{"formula": "gas-phase reaction In(iPrCp) → In + iPrCp", "xc": "a collision-limit estimate on ωB97M-V//PBE0-D3(BJ)", "remark": "not checked against measurements; spin-orbit coupling is treated only roughly", "log10 of an upper bound on the high-pressure rate constant in s⁻¹ (200 °C)": -15.9, "log10 of an upper bound on the high-pressure rate constant in s⁻¹ (300 °C)": -10.2, "log10 of an upper bound on the high-pressure rate constant in s⁻¹ (400 °C)": -6.2}
{"formula": "hexagonal Al5W", "sg": "P6322, hexagonal", "case": "O_i center", "xc": "LAK + defect scattering theory", "remark": "not checked against measurements; only the initial slope, as a whole at.% may add far less", "residual resistivity in the dilute limit (averaged over directions) [μΩ cm per at.%]": 9.44}
{"formula": "a free-standing (100) film of 6 cation layers cut from monoclinic (P21/c) Hf0.5Zr0.5O2", "case": "Hf and Zr in alternate planes, with 1 H2O taken up on each face per 27 Å² cell", "xc": "HSE06 on r²SCAN+rVV10 geometries", "remark": "not checked against measurements; sensitive to the arrangement of H; the k-mesh can miss a band edge", "electron affinity (from the bulk band edge, mean of both faces) [eV]": 2.33}
{"formula": "reduced-density amorphous InGaZnO4 (ρ = 5.24 g cm⁻³)", "case": "O atom (bonded to 2 Ga and 2 Zn; 3.38 Å from the defect) at interstitial H (charge -1; as a hydroxyl; nearest metals Ga at 2.5 Å, In at 2.8 Å, Zn at 3.1 Å, Ga at 3.2 Å and Zn at 5.4 Å)", "xc": "LAK on r²SCAN geometries", "remark": "such values missed their lab check; a learned potential made the glass; it may ionize in a larger cell; metals trap two of the electrons, and in HSE06 such forms are almost never as stable as charge +1; includes a lasting rearrangement of the glass", "quadrupole coupling C_Q of ¹⁷O [MHz]": 3.61}
{"formula": "monoclinic HfO2", "case": "N_i center, μ_tot(q = -2) = 1 μB, μ_tot(q = -3) = 0 μB", "xc": "DD-r²SCAN", "remark": "one charge is never the lowest (negative U); the same atoms are lower as another defect; such values missed their lab check", "emission width at 0 K (electron capture at charge -2) [eV]": 0.46}
{"formula": "peroxide-type STH defect (q = +2) in a-InGaZnO (In/Ga/Zn = 1/1/2)", "case": "within a few angstroms of a valence-band-edge oxygen atom, originally with zinc neighbors at 1.93, 1.97, 1.98 and 2.04 Å", "xc": "r²SCAN", "remark": "a learned potential made the glass; not checked against measurements, and a related check on crystals missed; one site in one model; the holes would rather be in the valence band", "transition level below conduction band (+2/0) [eV]": 1.53, "transition level above valence band (+2/0) [eV]": -0.10}
{"formula": "wurtzite-structure Al0.75Sc0.25N containing 4.17 at.% magnesium and 4.17 at.% silicon relative to total cations", "case": "zero pressure, one Al32Sc12Si2Mg2N48 SQS", "xc": "r²SCAN", "longitudinal sound speed along c at open circuit [km/s]": 9.31}
{"formula": "Si", "case": "Cl_Si center, charge +2, spin 1/2, about C2v symmetry, nucleus: Si with 3 Si at 2.33 to 2.35 Å and 1 Cl at 2.47 Å, 4.42 Å from the atom with the most spin, mean of 2 alike", "xc": "PBEsol on HSE06 geometries", "remark": "another electronic state than HSE06's; the isotropic part lacks core polarization", "isotropic ²⁹Si hyperfine coupling a [MHz]": -10.8, "axial ²⁹Si hyperfine coupling b (A∥ = a + 2b) [MHz]": -4.45}